First-principles data

DFT (r2SCAN) gives Sn-site Pb (site 1 of 2) in AgPd12Sn3 in P4/mmm (1 in 6) an average DOS within approximately ±0.4 eV of the Fermi level of 0.637 states/eV per atom.
TPSS predicts that Si-site Al in a sheet of SiTe2 (silicon ditelluride) (1 in 8) (remark: doubtful: it includes the strain energy of another functional's geometry) has a ΔE_sub of -0.3 eV.
hybrid DFT (HSE06) predicts that the (110) surface of As4PSn5 in I4/mmm (11.3 Å film) has an average DOS within approximately ±0.2 eV of the Fermi level of 0.327 states/eV per atom.
MGGAC gives the neutral Ag self-interstitial in Ag2Ca3Pd7 in C2/m (36-atom cell) an average DOS within approximately ±0.4 eV of the Fermi level of 0.391 states/eV per atom.
SevenNet-0 (machine-learned potential) gives Au-site Ag in Au3La3Sb4 in I-43d (1 in 12) a ΔE_sub of 0.6 eV.
DFT (PBEsol) gives the (001) surface of Ag5Au6Cu in Immm (18.2 Å film) a calculated bandgap energy of 0.0 eV.
DFT (r2SCAN) predicts that the (100) surface of In3Sn in I4/mmm (4.7 Å film) has a surface energy γ of 0.4 J m-2.
DFT (r2SCAN) predicts that AsB2P in P-4m2 has a cell parameter a of 3.292 angstrom and a c of 4.663 angstrom.
hybrid DFT (HSE06) gives Al2GeLa2O10Si in C2 a calculated bandgap energy of 6.0 eV.
DFT (PBEsol) predicts that GdNdO2 in R-3m has a maximum site-projected spin moment of 6.747 μ_B.
DFT (r2SCAN) predicts that a neutral O vacancy in Li3Nb4O12Sr in Im-3 (40-atom cell, from the pure elements) has an E_f of 6.5 eV.
r²SCAN+D3(BJ) gives the (110) surface of AlRhRuSi in F-43m (6.2 Å film) an average DOS within approximately ±0.2 eV of the Fermi level of 0.499 states/eV per atom.
SevenNet-l3i5 (machine-learned potential) predicts that a neutral Ti-on-Zr antisite in Zr2TiNi4Sb4 in I-42m (33-atom cell, from the pure elements) has an E_f of 0.3 eV.
HISS predicts that CrSe8V3 in R-3m has a maximum site-projected spin moment of 3.097 μ_B.
DFT (r2SCAN) gives the (001) surface of Al2O5V in Cmcm (4.8 Å film) a maximum site-projected spin moment of 0.773 μ_B.
MS2 gives AgAl2Pd6 in Fmmm an average DOS within approximately ±0.4 eV of the Fermi level of 0.372 states/eV per atom.
DFT (PBEsol) gives Ba2Ir2O9Sr2 in P-3m1 a V/N of 16 Å3/atom.
HLE16 predicts that AlGaIn2Se6 in C2/c has an electron effective mass m* of 0.25 mₑ.
DFT (PBEsol) predicts that I substituting for S (4-fold site) in V3S4 in P63/m (1 in 16) has an average DOS within approximately ±0.4 eV of the Fermi level of 0.568 states/eV per atom.
DFT (PBEsol) gives BiCsSTe in R3m an elastic stiffness c33 of 57.62 GPa, an elastic stiffness c44 of 20.38 GPa, a Poisson's ratio (Voigt–Reuss–Hill average) of 0.274, a longitudinal sound velocity vl (polycrystalline) of 3.031 km/s, a polycrystalline transverse sound velocity of 1.690 km/s and a Debye temperature from elastic constants of 172.4 K.
DFT (r2SCAN) predicts that the (10-10) surface of AlCu2IrSc4 in R-3m (4.0 Å film) has an average DOS within approximately ±0.2 eV of the Fermi level of 0.979 states/eV per atom.
MS2 gives Br4Ra in P-1 (remark: doubtful: it includes the strain energy of another functional's geometry) a formation energy per atom of -1.5 eV per atom.
hybrid DFT (HSE06) gives Pb-site Ge (next to 2 S and 4 Se) in Pb5SSe4 in I4/m (1 in 15) (remark: doubtful: it includes the strain energy of another functional's geometry) a ΔE_sub of 1.1 eV.
HSE06+D3(BJ) gives a sheet of Nb2Sn3S6Se4 in Cm (1 layer) an ionization potential of 5.8 eV.